Simulation summary

formula  space group  method  remark  mixing enthalpy with respect to C2/m Pt2PdGe and C2/m Pt2AgGe [meV atom⁻¹]
Ag1 Ge4 Pd3 Pt8  Cm  HISS+SOC  doubtful: it includes the strain energy of another functional's geometry  1.223